Compound, Space group, System, Method, Remark, Result
α-SnO, P4/nmm, "In on Sn's site next to a vacancy of O, charge +1, atom: Sn with 3 O at 2.14 to 2.17 Å, 2.3 Å from the defect", r²SCAN ΔSCF, "such values missed their lab check, which had only other elements", "binding-energy shift of the Sn 3d photoemission peak from its position in the defect-free material 0.13 eV; Sn 3d BE shift due to initial-state effects, relative to the perfect lattice 0.33 eV; ΔE_B(Sn 3d) due to final-state effects (vs. the pristine host) -0.20 eV"
monoclinic HfO₂, "P2₁/c, monoclinic", "Sn-S pair (SnHf–SO), charge -2, on the O site with 3 Hf at 2.04 to 2.14 Å, atom: Sn with 6 O at 2.15 to 2.69 Å and 1 S at 2.65 Å, part of the defect", r²SCAN ΔSCF, "such values missed their lab check, which had only other elements", "Sn 3d XPS chemical shift vs. Sn on the Hf site (q = 0) -2.28 eV; initial-state component of the Sn 3d XPS chemical shift, referenced to tin substituting for hafnium in the 0 charge state -1.98 eV; final-state component of the Sn 3d CLS (vs. Sn_Hf with q = 0) -0.30 eV"
zinc-blende GaAs, "F4̄3m, cubic", "Sn-Be pair (SnGa–BeGa), charge 0, atom: Sn with 4 As at 2.60 to 2.61 Å, part of the defect", r²SCAN ΔSCF, "such values missed their lab check, which had only other elements; one k-point can split like atoms by about 0.3 eV", "Sn 3d XPS chemical shift vs. Sn on the Ga site (q = +1) -0.27 eV; initial-state component of the Sn 3d XPS chemical shift, referenced to tin substituting for gallium in the +1 charge state -0.27 eV; final-state component of the Sn 3d CLS (vs. Sn_Ga with q = +1) 0.00 eV"